Calculated properties

Formula & Symmetry & System & Functional & Remark & Result & measured \\
\hline
ZnAl$_{2}$GeN$_{4}$ & No. 121 & copper interstitial ($\mathrm{Cu_{i}}$) & a hydrogen-like model (on r2SCAN's band mass) & a hydrogen-like estimate & donor level below the CBM 0.05 eV & - \\
defect chalcopyrite CdAl2Te4 & I-4 & - & r2SCAN+rVV10 & - & G 18 GPa; modulus of elasticity 46 GPa & - \\
ScZr4N4 & C2/m & - & r2SCAN meta-GGA & - & G 123 GPa; modulus of elasticity 307 GPa & - \\
Cs$_{8}$Au$_{8}$RuI$_{15}$Br$_{8}$ & No. 1 & - & r2SCAN+rVV10 & - & formation energy per atom -0.81 eV atom⁻¹ & - \\
Ir2 Pr1 Zn4 & P4$_2$/mnm & neutral Pr monovacancy & r2SCAN meta-GGA & 4f moments left out & vacancy-induced change in total magnetic moment 0.00 Bohr magnetons & - \\
BiIn$_{3}$S$_{6}$ & No. 11 & - & HSE06 hybrid DFT & - & calculated E$_{g}$ (direct) 2.38 eV & - \\
Sc$_{6}$Zr$_{2}$N & No. 15 & (010) slab & r2SCAN meta-GGA & on (010), nearest to Sc & r²SCAN barrier height ΔE‡ for dissociating adsorbed H$_{2}$O 0.04 eV & - \\
TaNbO$_{2}$N$_{2}$ & No. 12 & - & r2SCAN meta-GGA & - & mass per unit volume 6.84 g/cc; energy relative to competing phases 42 meV atom⁻¹; cohesive energy 6.96 eV atom⁻¹ & - \\
ordered Hg$_{0.8}$Cd$_{0.2}$Se & No. 119 & - & HSE06 hybrid DFT & - & calculated E$_{g}$ (direct) 0.12 eV; bandgap calculated with spin–orbit coupling (SOC) 0.00 eV & - \\
B2 CaCd & No. 221 & - & RPA on RPBE's orbitals, for r2SCAN's lowest face & - & RPA surface energy 0.74 J/m2 & - \\
HfSnO$_{4}$ & No. 65 & neutral vacancy on the oxygen sublattice ($\mathrm{V_{O}}$) & r2SCAN with the RPA's correction & - & oxygen vacancy energy E$_{vac}$ with the random-phase approximation (RPA) correction 5.24 eV & - \\
Zr$_{3}$Ga$_{2}$ & No. 127 & (211) slab & the study of adsorption in HSE06 (starting from r2SCAN's structures) & - & energy of hydrogen adsorption with the Heyd–Scuseria–Ernzerhof (HSE06) functional -1.33 eV & - \\
NiCo$_{3}$Sb$_{3}$S$_{5}$ & No. 146 & - & r2SCAN meta-GGA & - & mass per unit volume 6.43 g/cc; energy relative to competing phases 90 meV atom⁻¹; cohesive energy 3.75 eV atom⁻¹; electronic density of states at the Fermi level N(E$_{F}$) 0.25 per eV per atom & - \\
perovskite NaSbO3 & Pnma & - & an optimally tuned hybrid (PBE-based) & - & optimally tuned short-range exact-exchange fraction 27.0 %; spread of the Wannier function used for tuning 0.86 Å² & - \\
BiSb$_{2}$Te$_{4}$ & No. 166 & - & rev-vdW-DF2 & - & formation energy per atom -0.09 eV atom⁻¹ & - \\
CsYbS$_{2}$ & No. 194 & - & r2SCAN+rVV10 & - & G 26 GPa; modulus of elasticity 66 GPa & - \\
Na6Pb3P4S16 & R3m & - & r2SCAN meta-GGA & - & formation energy per atom -0.84 eV atom⁻¹ & - \\
monoclinic vanadium trioxide & - & - & r2SCAN+U & - & compression modulus 216 GPa & V2O3 (R-3c): bulk modulus 173.5 GPa \\
HfW2O8 & P213 & - & r2SCAN+rVV10 & - & compression modulus 104 GPa & bulk modulus 69 GPa (α, 298 K) \\
HfZr4N6 & Cmcm & dilute Se solute & r2SCAN meta-GGA & - & enthalpy of solution of Se substituting for N 1.03 eV; E$_{sol}$(Se_N) at the solubility limit 2.68 eV; change in supercell volume on replacing one nitrogen atom with selenium 16.0 Å³ & - \\
HfV$_{3}$O$_{9}$ & No. 14 & - & r2SCAN+U & - & atomic volume 13.7 Å3/atom & - \\
Y4Co4Ga & C2/m & - & r2SCAN meta-GGA & the magnetic order is undecided & magnetic moment per atom 0.37 μ_B/atom & - \\
Mg$_{3}$NiGa$_{3}$ & No. 12 & (20$\bar{1}$) slab & RPBE & - & energy of hydrogen adsorption with the revised Perdew–Burke–Ernzerhof (RPBE) functional 0.05 eV & - \\
CdZnSi$_{2}$As$_{4}$ & No. 82 & - & HSE06 hybrid DFT & - & calculated VBM–CBM gap 1.69 eV & - \\